First-principles data

Task: estimate the r2SCAN+rVV10 result for PtSnZrSe3Te3 [Cm, No. 8].
Answer: near-Fermi-level density of states (DOS, window half-width ≈ 0.4 eV) 0.186 states/eV per atom

Task: estimate the LDA result for Ba8InN4 [R-3m] (remark: doubtful: the average over energy may be far from the value at the Fermi level itself, and can even change the other way).
Answer: near-Fermi-level density of states (DOS, window half-width ≈ 0.4 eV) 0.622 states/eV per atom